Formula; Case; Theory; Remark; lg(r_net / s⁻¹) per site, competing pathways excluded, T = 150 °C; lg(r_net / s⁻¹) per site, competing pathways excluded, T = 250 °C; lg(r_net / s⁻¹) per site, competing pathways excluded, T = 350 °C
methylated amorphous SiO2 (a model of SiOCH), with 2.8 Si-CH3 and 1.4 OH per nm²; "reaction O-[C10H23Si]* + Ru(EtCp)2 → O-Ru(EtCp)* + [C10H23Si]EtCp (Ru(EtCp)2 = bis(ethylcyclopentadienyl)ruthenium) at a full inhibitor layer of (dimethylamino)dimethyl(octyl)silane (bound by SiMe2(nOct)(NMe2) + H* → SiC10H23* + C2H7N; 0.7 per nm²), 1.45 nm² cell, gas at 10 Pa"; transition-state theory on r2SCAN+rVV10; "not checked against measurements; a higher saddle may lie on the way; from a constrained structure, not a true saddle; one patch of a glass that a learned potential made; the slab may have a lower form; with estimated vibrations"; -40.5; -31.8; -26.0